We ran PBE+D3(BJ) on Al5P3As2 in R3m, No. 160 and found that its calculated direct band gap is 2.213 eV. When a 2D sheet of W2Se3Te (uniaxial ΔL/L0 = +2.25% along the in-plane direction orthogonal to a shortest lattice vector) is calculated with PBE0@PBE, the calculated direct band gap is 2.398 eV. Experimentally, unstrained AlN (2H, P63mc) has a band gap of 6.2 eV (300 K). We ran PBE0@PBE on AlN (+1.6% isotropic strain within the (11-20) plane) and found that its calculated direct band gap is 6.004 eV. When In5AlN6 in Cm, No. 8 (pressure: 10 GPa) is calculated with HSE06@PBE, the calculated direct band gap is 1.351 eV. We ran HSE06 on AlB3N4 in Pmm2, No. 25 and found that its calculated direct band gap is 4.271 eV. When BaSrNBr in R3m, No. 160 is calculated with GGA-PBE, the calculated direct band gap is 1.556 eV. When ScGaO3 in Pnma (-1.5% uniaxial strain along [001]) is calculated with r²SCAN, the calculated direct band gap is 4.858 eV. When ZrTiS4 in Pmmn is calculated with PBEsol0, the calculated direct band gap is 2.211 eV. When LaCN2Cl in P2_1/m, No. 11 is calculated with r²SCAN, the calculated direct band gap is 4.335 eV. We ran HSE06@PBE on Mg5Cd3S8 in P-4 (+0.5% uniaxial strain along [100]) and found that its calculated direct band gap is 3.469 eV. When Sc2GeSiO7 in Cm, No. 8 is calculated with GW (G0W0@PBE), the calculated direct band gap is 7.190 eV. When ScGaN2 in R-3m, No. 166 is calculated with GGA-PBE, the calculated direct band gap is 2.896 eV.